Simulation summary

- vanadium tantalum niobium carbide V$_3$Ta$_2$NbC$_6$ (#99): r2SCAN electronic DOS in a window of about ±0.4 eV centered on the Fermi energy 0.456 states/eV per atom
- niobium vanadium iridium oxide NbVIr$_2$O$_8$ (#71): TM electronic DOS in a window of about ±0.4 eV centered on the Fermi energy 0.356 states/eV per atom, near-E$_F$ spin polarization 19.69 %, largest local magnetic moment (spin contribution) 1.081 μ_B
- ZrTiSe2S2 (P2/m): LDA electronic DOS in a window of about ±0.4 eV centered on the Fermi energy 0.239 states/eV per atom
- VPd$_2$Pt intermetallic (#123): rev-vdW-DF2 electronic DOS in a window of about ±0.4 eV centered on the Fermi energy 1.039 states/eV per atom, near-E$_F$ spin polarization 70.77 %, largest local magnetic moment (spin contribution) 1.306 μ_B
- CrRh$_2$Sn intermetallic (#139), -1% uniaxial strain parallel to [110]: HSE03 electronic DOS in a window of about ±0.4 eV centered on the Fermi energy 0.353 states/eV per atom, largest local magnetic moment (spin contribution) 3.491 μ_B, E$_{strain}$ 1.157 meV atom⁻¹, uniaxial stress (tension positive) -2.592 GPa
- Ta$_4$RhAu$_3$ intermetallic (#139): r2SCAN electronic DOS in a window of about ±0.4 eV centered on the Fermi energy 0.612 states/eV per atom, highest Γ-point phonon frequency of the simulation cell 195.3 cm⁻¹, excess enthalpy over a mechanical mixture of P4/mmm TaRh and P4/mmm TaAu -1.791 meV atom⁻¹
- Zr$_8$AgAuIn$_2$ intermetallic (#12), +3% biaxial (001) strain at constant perpendicular cell length: PBEsol electronic DOS in a window of about ±0.4 eV centered on the Fermi energy 0.979 states/eV per atom, mean in-plane stress σ$_∥$ (positive = tensile) 5.606 GPa
- Al1 Bi4 Ga6 P3 (#160): PBEsol electronic DOS in a window of about ±0.4 eV centered on the Fermi energy 0.130 states/eV per atom, G$_{Hill}$ 25.30 GPa, VRH-averaged elastic modulus E 65.46 GPa, elastic tensor component C$_{11}$ 88.33 GPa, elastic tensor component C$_{12}$ 36.50 GPa, elastic tensor component C$_{13}$ 30.84 GPa